DFT results

DFT-LDA run on trigonal AsGa3N5Sb3 [P3m1], pressure: 1 GPa finished: average DOS within approximately ±0.4 eV of the Fermi level = 0.221 states/eV per atom
r2SCAN-L run on monoclinic HfNi3PdSb4Zr2 [Pm], biaxially strained by -1.6% in the (001) plane finished: average DOS within approximately ±0.4 eV of the Fermi level = 0.475 states/eV per atom
vdW-DF-cx run on monoclinic AgCuSb6Si4 [Cm] finished: average DOS within approximately ±0.4 eV of the Fermi level = 0.199 states/eV per atom
mTASK run on trigonal intermetallic Co3AuSn2 [P-3m1], spin-polarized, FM finished: average DOS within approximately ±0.4 eV of the Fermi level = 0.554 states/eV per atom, electron spin polarization in an energy window around E_F = -50.21 %, maximum local spin moment = 1.537 μ_B
mBEEF run on MgTi2O4 [Cmcm] (remark: doubtful: the average over energy may be far from the value at the Fermi level itself, and can even change the other way) finished: average DOS within approximately ±0.4 eV of the Fermi level = 0.440 states/eV per atom
GAM run on tetragonal holmium monoselenide [I4/mmm] finished: average DOS within approximately ±0.4 eV of the Fermi level = 4.321 states/eV per atom, maximum local spin moment = 3.112 μ_B
rev-vdW-DF2 run on ZrSn3S7Te [P3m1], +1.6% uniaxial strain along [1-100] finished: average DOS within approximately ±0.4 eV of the Fermi level = 0.208 states/eV per atom, ΔE vs. the undeformed cell = 1.565 meV/atom, uniaxial stress σ (positive in tension) = 1.360 GPa
DFT (PBEsol) run on monoclinic intermetallic Pt5Cu7 [Cm], lattice parameters set to Pt5Pd7 values finished: average DOS within approximately ±0.4 eV of the Fermi level = 0.749 states/eV per atom
MS-B86bl run on hexagonal intermetallic CePd2Zn3 [P6/mmm], lattice parameters set to CeFe2Zn3 values finished: average DOS within approximately ±0.4 eV of the Fermi level = 1.167 states/eV per atom, electron spin polarization in an energy window around E_F = 44.57 %, maximum local spin moment = 0.569 μ_B
DFT (PBEsol) run on W6CoMn2Ni3 [P4mm] (remark: doubtful) finished: average DOS within approximately ±0.4 eV of the Fermi level = 0.899 states/eV per atom, maximum local spin moment = 1.776 μ_B
DFT (PBEsol) run on rhombohedral intermetallic AgNi8In3 [R3m] finished: average DOS within approximately ±0.4 eV of the Fermi level = 1.087 states/eV per atom
HSE06 hybrid DFT run on rhombohedral ruthenium cobalt nickel silicide RuCoNi2Si8 [R-3m] finished: average DOS within approximately ±0.4 eV of the Fermi level = 0.211 states/eV per atom
v2-sregTM run on orthorhombic zirconium cobalt nickel germanide ZrCo5NiGe6 [Cmm2] finished: average DOS within approximately ±0.4 eV of the Fermi level = 0.640 states/eV per atom, electron spin polarization in an energy window around E_F = 7.67 %, maximum local spin moment = 0.289 μ_B
r2SCAN meta-GGA run on monoclinic intermetallic V3Ru2 [C2/m] finished: average DOS within approximately ±0.4 eV of the Fermi level = 0.879 states/eV per atom
r2SCAN+SOC run on Li2MgY3S6 [C2/m], +2.25% shear strain between [001] and [010] finished: average DOS within approximately ±0.4 eV of the Fermi level = 0.228 states/eV per atom
HSE06 hybrid DFT run on monoclinic ordered ZrMoSi0.25Ge0.75 [Pm] finished: average DOS within approximately ±0.4 eV of the Fermi level = 0.345 states/eV per atom
WC run on orthorhombic intermetallic HfCuPb [Pnma], biaxially strained by +2% in the (100) plane finished: average DOS within approximately ±0.4 eV of the Fermi level = 0.532 states/eV per atom
r2SCAN meta-GGA run on orthorhombic intermetallic TaCo5 [Cmmm], alternating spin-up and spin-down (100) planes finished: average DOS within approximately ±0.4 eV of the Fermi level = 1.204 states/eV per atom, maximum local spin moment = 1.191 μ_B
r2SCAN meta-GGA run on rhombohedral Ag3AuCaIn2Mg [R-3m] finished: average DOS within approximately ±0.4 eV of the Fermi level = 0.301 states/eV per atom
rev-vdW-DF2 run on orthorhombic tantalum niobium tungsten sulfide TaNb2WS8 [Imm2], lattice parameters set to TaNb2WSe8 values finished: average DOS within approximately ±0.4 eV of the Fermi level = 0.611 states/eV per atom
rev-vdW-DF2 run on trigonal ordered Hf0.8Zr0.2S1.8Te0.2 [P3m1], biaxially strained by +1% in the (0001) plane finished: average DOS within approximately ±0.4 eV of the Fermi level = 0.197 states/eV per atom, ΔE vs. the undeformed cell = 2.060 meV/atom, mean in-plane normal stress in the tension-positive convention = 1.405 GPa
r2SCAN meta-GGA run on orthorhombic chromium gold silicide Cr2Au5Si [Pbam] (remark: not the ground state) finished: average DOS within approximately ±0.4 eV of the Fermi level = 0.355 states/eV per atom, electron spin polarization in an energy window around E_F = 12.73 %, maximum local spin moment = 3.702 μ_B
DFT (PBEsol) run on trigonal barium calcium tin oxide Ba3CaSn2O9 [P-3m1], biaxially strained by -1% in the (10-10) plane finished: average DOS within approximately ±0.4 eV of the Fermi level = 0.821 states/eV per atom, ΔE vs. the undeformed cell = 1.880 meV/atom, mean in-plane normal stress in the tension-positive convention = -1.799 GPa
r2SCAN meta-GGA run on rhombohedral hafnium titanium chromium nitride Hf2Ti2Cr3N7 [R3m], pressure: 12 GPa finished: average DOS within approximately ±0.4 eV of the Fermi level = 0.259 states/eV per atom, electron spin polarization in an energy window around E_F = -37.56 %, maximum local spin moment = 2.385 μ_B